DFT results

Crystal, Method, Remark, log10 of an upper bound on the high-pressure rate constant in s⁻¹ at 200 °C, log10 of an upper bound on the high-pressure rate constant in s⁻¹ at 300 °C, log10 of an upper bound on the high-pressure rate constant in s⁻¹ at 400 °C
the gas-phase reaction ReO3(OiPr) → ReO3 + OiPr, a collision-limit estimate on r2SCAN-D4//PBE0-D3(BJ), not checked against measurements, -26.5, -18.5, -12.8